Computed values

We ran r2SCAN+rVV10 on BiCl₆HgTl in P3̄1c and found that its Hg 5d orbital occupancy per atom is 10, its Hg 5d-band center vs. VBM (occupied states) is -5.56 eV, its Cl 3p orbital occupancy per atom is 5.5 and its Cl 3p-band center vs. VBM (occupied states) is -2.05 eV. When C10H7ClN4O7 in P-1 is calculated with r2SCAN+rVV10, the C 2p orbital occupancy per atom is 2.4, the C 2p-band center vs. VBM (occupied states) is -5.02 eV, the H 1s orbital occupancy per atom is 0.6, the H 1s-band center vs. VBM (occupied states) is -5.30 eV, the O 2p orbital occupancy per atom is 4.5 and the O 2p-band center vs. VBM (occupied states) is -3.28 eV. We ran r2SCAN+rVV10 on MgHg4S5 in I-4m2 and found that its Hg 5d orbital occupancy per atom is 10, its Hg 5d-band center vs. VBM (occupied states) is -6.39 eV, its S 3p orbital occupancy per atom is 5.1 and its S 3p-band center vs. VBM (occupied states) is -2.57 eV. When C₁₃H₁₆O₄S₂ in P2₁ is calculated with r2SCAN+rVV10, the C 2p orbital occupancy per atom is 3.0, the C 2p-band center vs. VBM (occupied states) is -3.89 eV, the H 1s orbital occupancy per atom is 0.7, the H 1s-band center vs. VBM (occupied states) is -4.74 eV, the O 2p orbital occupancy per atom is 4.8 and the O 2p-band center vs. VBM (occupied states) is -2.48 eV. When BIrLaRh₂ in P4/mmm is calculated with DFT (r2SCAN), the Ir 5d orbital occupancy per atom is 7.9, the DOS-weighted average of E − E_F over occupied Ir 5d states is -2.67 eV, the B 2p orbital occupancy per atom is 2.5 and the DOS-weighted average of E − E_F over occupied B 2p states is -4.43 eV. When Ag5GaBr8 in I-4m2 is calculated with r2SCAN+rVV10, the Ag 4d orbital occupancy per atom is 9.9, the Ag 4d-band center vs. VBM (occupied states) is -2.71 eV, the Ga 4s orbital occupancy per atom is 1.0, the Ga 4s-band center vs. VBM (occupied states) is -8.43 eV, the Ga 4p orbital occupancy per atom is 1.6 and the Br 4p orbital occupancy per atom is 5.4. When ZrCu2Zn9 in P6/mmm is calculated with DFT (r2SCAN), the Zr 4d orbital occupancy per atom is 3.7, the DOS-weighted average of E − E_F over occupied Zr 4d states is -1.97 eV, the Cu 3d orbital occupancy per atom is 9.8, the DOS-weighted average of E − E_F over occupied Cu 3d states is -3.62 eV, the Zn 3d orbital occupancy per atom is 10 and the DOS-weighted average of E − E_F over occupied Zn 3d states is -7.82 eV. When CGe₆Ta₁₀ in P3̄1m is calculated with DFT (r2SCAN), the C 2p orbital occupancy per atom is 3.3 and the DOS-weighted average of E − E_F over occupied C 2p states is -5.00 eV. We ran DFT (r2SCAN) on CmHO in F4̄3m and found that its Cm 6d orbital occupancy per atom is 1.4, its occupied Cm 6d band center relative to the VBM is -3.42 eV, its Cm 5f orbital occupancy per atom is 7.1, its occupied Cm 5f band center relative to the VBM is -1.68 eV, its O 2p orbital occupancy per atom is 4.8 and its O 2p-band center vs. VBM (occupied states) is -3.33 eV. We ran DFT (r2SCAN) on BaCuSn₂ in Cmmm and found that its Ba 5p orbital occupancy per atom is 6.0, its DOS-weighted average of E − E_F over occupied Ba 5p states is -13.51 eV, its Cu 3d orbital occupancy per atom is 9.8, its DOS-weighted average of E − E_F over occupied Cu 3d states is -2.99 eV, its Sn 5s orbital occupancy per atom is 1.6 and its DOS-weighted average of E − E_F over occupied Sn 5s states is -7.16 eV. We ran DFT (r2SCAN) on Cu₂Si₂Sr₃ in C2/m and found that its Cu 3d orbital occupancy per atom is 9.8, its DOS-weighted average of E − E_F over occupied Cu 3d states is -2.90 eV, its Si 3p orbital occupancy per atom is 3.7 and its DOS-weighted average of E − E_F over occupied Si 3p states is -1.96 eV. We ran r2SCAN+rVV10 on C₁₆H₁₅FN₂Pd in C2/c and found that its N 2p orbital occupancy per atom is 3.5, its N 2p-band center vs. VBM (occupied states) is -5.73 eV, its H 1s orbital occupancy per atom is 0.7, its H 1s-band center vs. VBM (occupied states) is -6.38 eV, its Pd 4d orbital occupancy per atom is 8.7 and its Pd 4d-band center vs. VBM (occupied states) is -1.49 eV.